- ScTi6TaN8 (Fm-3m), (100) surface, slab: large: RPBE H adsorption energy (RPBE) -0.11 eV
- RuIrP2 (P2_1/m), (011) surface: r2SCAN r2SCAN molecular adsorption energy of H2 -0.06 eV
- Ru7IrB16 (Pmm2), isolated Ir solute atom: r2SCAN dissolution energy of the dopant -0.32 eV, enthalpy of solution of the dopant at saturation 0.21 eV, solute misfit volume ΔV 1.2 Å^3, vacancy–solute binding energy Eb 0.54 eV
- AcNiO3 (Pm-3m): r2SCAN largest local moment 1.04 Bohr magnetons, saturation magnetization 0.20 T, unsigned degree of spin polarisation at EF 100 %, FM stabilisation energy against the most favourable competing order 9 meV per magnetic atom
- wurtzite CuCl (P6_3mc): r²SCAN+rVV10 density 4.37 g cm⁻³, decomposition energy (negative if stable) 57 meV atom⁻¹, atomization energy per atom 3.28 eV atom⁻¹; vs expt.: CuCl (F-43m): cohesive energy = 144.4 kcal/mol (298 K); CuCl (phase not stated): density = 4.14 g/cm³ (cubic crystals)
- cubic Yb4As3: r2SCAN calculated electronic band gap 0.0 eV
- BaIrTe2 (P4/nmm): PBEsol ΔEf -0.8 eV atom⁻¹
- LiZn2AlS4 (Pc): r2SCAN density 3.10 g cm⁻³, decomposition energy (negative if stable) 10 meV atom⁻¹, atomization energy per atom 3.71 eV atom⁻¹